First-principles data

| Compound | Space group | System | Method | Remark | Result |
|---|---|---|---|---|---|
| RuPt2Ni2Al5 | P4mm | Sn substituting for Al (site 2 of 5), 20% Sn | SCAN | - | near-Fermi-level density of states (DOS, window half-width ≈ 0.4 eV) 0.382 states/eV per atom |
| Mn2CoNi9 | P4/mmm | iron dopant on a manganese site, 1 in 8 | PBEsol | - | near-Fermi-level density of states (DOS, window half-width ≈ 0.4 eV) 1.119 states/eV per atom; near-E_F spin polarization -31.57 %; total spin magnetic moment of the cell 55.01 Bohr magnetons; maximum spin magnetic moment on a single atom 3.239 Bohr magnetons |
| Al5BN3As3 | P3m1 | selenium dopant on an arsenic site (site 3 of 3), 1 in 12 | HSE06 | - | near-Fermi-level density of states (DOS, window half-width ≈ 0.4 eV) 0.080 states/eV per atom |
| Nb5Au2 | I4/mmm | neutral niobium monovacancy (next to 14 Nb), 35-atom cell | vdW-DF2 | - | near-Fermi-level density of states (DOS, window half-width ≈ 0.4 eV) 0.990 states/eV per atom |
| PtSi2 | Pnnm | Ga substituting for Si, 1 in 16 | r2SCAN | - | near-Fermi-level density of states (DOS, window half-width ≈ 0.4 eV) 0.323 states/eV per atom |
| Ba5V5O14 | P-3m1 | Cr substituting for V (site 2 of 3), 1 in 5 | BEEF-vdW | - | near-Fermi-level density of states (DOS, window half-width ≈ 0.4 eV) 0.396 states/eV per atom; near-E_F spin polarization 66.12 %; total spin magnetic moment of the cell 6.001 Bohr magnetons; maximum spin magnetic moment on a single atom 2.567 Bohr magnetons |
| Zr6RhSb2 | P31m | - | mBEEF | - | near-Fermi-level density of states (DOS, window half-width ≈ 0.4 eV) 0.805 states/eV per atom |
| Ti3Se5 | P-1 | I substituting for Se (site 3 of 5), 1 in 20 | r2SCAN | - | near-Fermi-level density of states (DOS, window half-width ≈ 0.4 eV) 0.631 states/eV per atom |
| ZrPtSi2 | P2_1/m | neutral silicon monovacancy (8-fold site), 32-atom cell | r²SCAN+D3(BJ)-ATM+SOC | - | near-Fermi-level density of states (DOS, window half-width ≈ 0.4 eV) 0.343 states/eV per atom |
| MgLaCuGa | F-43m | - | HSE06 | - | near-Fermi-level density of states (DOS, window half-width ≈ 0.4 eV) 0.363 states/eV per atom |
| AlB2-type MnB2 | - | yttrium dopant on a manganese site, 1 in 8 | vdW-DF2 | - | near-Fermi-level density of states (DOS, window half-width ≈ 0.4 eV) 0.398 states/eV per atom; near-E_F spin polarization 6.75 %; total spin magnetic moment of the cell 2.736 Bohr magnetons; maximum spin magnetic moment on a single atom 2.394 Bohr magnetons |
| CeCoSi2 | Cmcm | - | r2SCAN | doubtful: two programs disagree under PBEsol | near-Fermi-level density of states (DOS, window half-width ≈ 0.4 eV) 1.165 states/eV per atom |
| Sc3RhIn3Sn2 | P31m | neutral antisite rhodium on the indium sublattice, 27-atom cell | MS0 | - | near-Fermi-level density of states (DOS, window half-width ≈ 0.4 eV) 0.389 states/eV per atom |
| Cu2Al3 | P-3m1 | mercury dopant on an aluminum site (11-fold site), 1 in 18 | PBEsol | - | near-Fermi-level density of states (DOS, window half-width ≈ 0.4 eV) 0.272 states/eV per atom |
| Rh4Cu5 | I4/mmm | neutral interstitial nitrogen atom, 27-atom cell | HSE06 | - | near-Fermi-level density of states (DOS, window half-width ≈ 0.4 eV) 0.584 states/eV per atom |
| Sc6Sb5Se | C2/m | - | MS0 | - | near-Fermi-level density of states (DOS, window half-width ≈ 0.4 eV) 0.254 states/eV per atom |
| WMoRhAl5 | P4/mmm | silicon dopant on an aluminum site (next to 6 Al, 2 Mo, 2 Rh and 2 W), 1 in 20 | PBEsol | - | near-Fermi-level density of states (DOS, window half-width ≈ 0.4 eV) 0.671 states/eV per atom |
| CaLaAg4Si4 | P4/mmm | As substituting for Si (site 1 of 2), 1 in 16 | r²SCAN+SOC | - | near-Fermi-level density of states (DOS, window half-width ≈ 0.4 eV) 0.259 states/eV per atom |
| ScZrRuIr | F-43m | - | AM05 | - | near-Fermi-level density of states (DOS, window half-width ≈ 0.4 eV) 0.346 states/eV per atom |
| W2Al5 | P4/mbm | neutral antisite aluminum on the tungsten sublattice, 42-atom cell | mBEEF | - | near-Fermi-level density of states (DOS, window half-width ≈ 0.4 eV) 0.363 states/eV per atom |
| double perovskite Ca3ReO6 | - | niobium dopant on a rhenium site, 1 in 4 | r2SCAN | - | near-Fermi-level density of states (DOS, window half-width ≈ 0.4 eV) 0.243 states/eV per atom; near-E_F spin polarization 72.36 %; total spin magnetic moment of the cell 2 Bohr magnetons; maximum spin magnetic moment on a single atom 0.395 Bohr magnetons |
| ScZrSnC | P-3m1 | - | HSE06 | - | near-Fermi-level density of states (DOS, window half-width ≈ 0.4 eV) 0.332 states/eV per atom |
| ordered Hf0.5Ti0.5C | P4/nmm | neutral hafnium monovacancy, 32-atom cell | PBEsol | - | near-Fermi-level density of states (DOS, window half-width ≈ 0.4 eV) 0.240 states/eV per atom |
| Sc4Au3In | C2/m | - | LDA | - | near-Fermi-level density of states (DOS, window half-width ≈ 0.4 eV) 0.904 states/eV per atom |